When MnPtSb (space group F-43m) is calculated with PBEsol (remark: doubtful), the N(E) within ~0.4 eV of E_F is 0.271 states/eV per atom.
When Cd1 Si1 Ti2 (space group Pmmm) is calculated with r2SCAN, the N(E) within ~0.4 eV of E_F is 0.783 states/eV per atom.
When As1 Ni1 Se1 (space group P2₁3) is calculated with rSCAN, the N(E) within ~0.4 eV of E_F is 0.474 states/eV per atom.
When C1 Hf2 N3 Ti6 (space group C2/m) (-4.5% uniaxial strain along [100], other dimensions held) is calculated with r2SCAN, the N(E) within ~0.4 eV of E_F is 0.471 states/eV per atom, the strain-induced change in total energy is 29.43 meV per atom and the tension-positive uniaxial stress is -16.20 GPa.